surface reaction HCOOH_ads → CHOH_ads + O_ads on Ru(0001) with 2.0 × 10¹⁴ cm⁻² of preadsorbed CH$_{2}$CHCHCH$_{2}$, 1.02 nm² cell
functional: harmonic transition-state theory on optB88-vdW//rev-vdW-DF2
remark: the same calculation in rev-vdW-DF2 missed its lab check on clean surfaces' barriers; an adsorbed state may be short-lived
log10 of the backward rate constant in s⁻¹ (300 °C, per site at unit coverages): 3.1

elementary step CCHCHCHCHC* → CCHCHCHCC* + H* on N-covered Ir(111) with 3.9 preadsorbed N atoms per nm², 1.03 nm² cell
functional: harmonic transition-state theory on RPBE//rev-vdW-DF2
log10 of the backward rate constant in s⁻¹ (300 °C, per site at unit coverages): 3.2

*SiHSi → *SiH + *Si over Rh(100)
functional: harmonic transition-state theory on r²SCAN+rVV10//rev-vdW-DF2
remark: the same calculation in rev-vdW-DF2 missed its lab check on barriers
log10 of the backward rate constant in s⁻¹ (300 °C, per site at unit coverages): 1.5